Simulation summary

the reaction Al(Me-amd)(CH3)2* → Al(Me-amd)(CH3)* + CH3* on Ru(0001), Me-amd: N,N'-dimethylacetamidinate; harmonic transition-state theory on rev-vdW-DF2 (remark: this method missed its lab check on barriers); log10 of the backward rate constant in s⁻¹ (300 °C, per site at unit coverages) 7.0; log10 of the reaction probability per collision from the gas (300 °C) 0.0
CHC* → CH* + C* step on the tetragonal MoSi2(112) surface with Si termination; harmonic transition-state theory on RPBE//rev-vdW-DF2 (remark: the surface itself rearranges; a much lower path may exist); log10 of the backward rate constant in s⁻¹ (300 °C, per site at unit coverages) 0.1
reaction SiH4* + I* → SiH3* + HI* on Si-terminated TaSi2(10-12); harmonic transition-state theory on rev-vdW-DF2 (remark: this method missed its lab check on barriers; the barrier may be far too high, as the path may not begin at the reactant's lowest pose); log10 of the backward rate constant in s⁻¹ (300 °C, per site at unit coverages) 10.2
loss of one B atom from adsorbed BBB to the surface, forming B2* and B*, on Si-terminated NbSi2(10-12); harmonic transition-state theory on r2SCAN+rVV10//rev-vdW-DF2 (remark: the same calculation in rev-vdW-DF2 missed its lab check on barriers; the saddle has no imaginary mode on a rigid slab; the surface itself rearranges); log10 of the backward rate constant in s⁻¹ (300 °C, per site at unit coverages) 8.3
decomposition of *CCHC to *CHC and *C on O-modified Rh(111) (O adatom coverage 13.9 nm⁻²), slab area 1.01 × 10⁻¹⁴ cm² per cell; harmonic transition-state theory on RPBE//rev-vdW-DF2 (remark: an adsorbed atom has sunk below the surface; the saddle has no imaginary mode on a rigid slab; the surface itself rearranges; the layer rearranges into a higher form than its reference, and a lower one may exist; the barrier may be too low, as DFT didn't follow the whole path); log10 of the backward rate constant in s⁻¹ (300 °C, per site at unit coverages) -3.9
surface reaction TaBr* + H* → Ta* + HBr* on the Al-terminated Al3Ta(110) surface; harmonic transition-state theory on optB88-vdW//rev-vdW-DF2 (remark: the same calculation in rev-vdW-DF2 missed its lab check on barriers); log10 of the backward rate constant in s⁻¹ (300 °C, per site at unit coverages) 12.4
dissociation of adsorbed Si2H6 into adsorbed SiH3SiH2 and H on Cl-precovered Mo(110) (8.9 Cl atoms per nm²), slab area 1.12 × 10⁻¹⁴ cm² per cell; harmonic transition-state theory on r2SCAN+rVV10//rev-vdW-DF2 (remark: the same calculation in rev-vdW-DF2 missed its lab check on clean surfaces' barriers; the layer rearranges into a higher form than its reference, and a lower one may exist; an adsorbed state may be short-lived; the barrier may be far too high, as the top wasn't joined to the reactant; getting through the layer probably has a higher barrier; no saddle, as the path falls straight to the products); log10 of the backward rate constant in s⁻¹ (300 °C, per site at unit coverages) 8.5
*SiCl4 → *SiCl3 + *Cl over Cu(111); harmonic transition-state theory on RPBE//rev-vdW-DF2; log10 of the backward rate constant in s⁻¹ (300 °C, per site at unit coverages) -0.2; log10 of the reaction probability per collision from the gas (300 °C) -17.3
Mo(NH)Cl3* → MoNCl3* + H* on the Mo/N-terminated β-Mo2N(001) surface; harmonic transition-state theory on optB88-vdW//rev-vdW-DF2 (remark: the same calculation in rev-vdW-DF2 missed its lab check on barriers); log10 of the backward rate constant in s⁻¹ (300 °C, per site at unit coverages) 3.0
reaction cyclo[C(CH3)CH2CH2CHCH]* → MeCpH* + H* on Sc/Si-terminated ScSi(010) (axes c < a < b), MeCpH: 1-methylcyclopentadiene; harmonic transition-state theory on RPBE//rev-vdW-DF2 (remark: the barrier may be too low, as DFT didn't follow the whole path); log10 of the backward rate constant in s⁻¹ (300 °C, per site at unit coverages) 6.4
the reaction H2O* + O* → 2 OH* on Ni/Si-terminated NiSi(111); harmonic transition-state theory on rev-vdW-DF2 (remark: this method missed its lab check on barriers); log10 of the backward rate constant in s⁻¹ (300 °C, per site at unit coverages) 4.2
the reaction AlH3(N(CH3)3)* → AlH2(N(CH3)3)* + H* on Co(0001); harmonic transition-state theory on rev-vdW-DF2 (remark: this method missed its lab check on barriers; it probably has a faster way to split); log10 of the backward rate constant in s⁻¹ (300 °C, per site at unit coverages) 12.0; log10 of the reaction probability per collision from the gas (300 °C) 0.0